{"formula": "amorphous InGaZnO4", "case": "H atom (of a hydroxyl; nearest O at 0.995 and 1.66 Å; its O has Ga at 1.84 Å (which has 5 O), Zn at 2.00 Å (5 O)) at interstitial H (charge -1; as a hydroxyl; nearest metals Zn at 2.3 Å, Ga at 2.5 Å, Zn at 2.8 Å, Ga at 2.9 Å and Ga at 3.2 Å)", "xc": "LAK on r²SCAN geometries", "remark": "such values missed their lab check, which had only other elements; a learned potential made the glass; it may ionize in a larger cell; metals trap two of the electrons, and in HSE06 such forms are almost never as stable as charge +1; includes a lasting rearrangement of the glass", "C_Q(²H) [MHz]": 0.205, "EFG tensor asymmetry": 0.09}